At the r²SCAN+rVV10 level, orthorhombic C₂Cl₂FNS (P2₁2₁2₁, no. 19) shows a calculated smallest direct gap of 3.959 eV.